Computed values

4H-carborundum in No. 186, complex of a vanadium-for-Si substitution and a P-for-Si substitution, 4H polytype, charge +1, spin 1/2, on the quasi-cubic site of Si and the quasi-cubic site of Si, about C1 symmetry, nucleus: P with 4 C at 1.78 to 1.82 Å, part of the defect, 3.12 Å from the atom with the most spin by HSE06 => net spin on the atom (in its Voronoi cell) 0.009 electrons, net s spin on the atom (in its PAW sphere) 0.004 electrons, net p spin on the atom (in its PAW sphere) 0.007 electrons, net d spin on the atom (in its PAW sphere) -0.001 electrons
monoclinic HfO2 in P21/c, N on O's site next to Sc on Hf's site, charge +1, spin 1/2, on the O site with 3 Hf at a mean 2.08 Å, about C1 symmetry, nucleus: Sc with 6 O at 2.05 to 2.26 Å and 1 N at 2.13 Å, part of the defect, 2.13 Å from the atom with the most spin by PBEsol on HSE06 geometries => net spin on the atom (in its Voronoi cell) -0.001 electrons
diamond cubic Si in Fd-3m, Se on Si's site next to interstitial Ni, charge +1, spin 1/2, about Cs symmetry, nucleus: Si with 3 Si at 2.33 to 2.35 Å and 1 Se at 2.46 Å, 4.14 Å from the atom with the most spin by r2SCAN on HSE06 geometries (remark: probably depends on the cell's size) => net spin on the atom (in its Voronoi cell) 0.099 electrons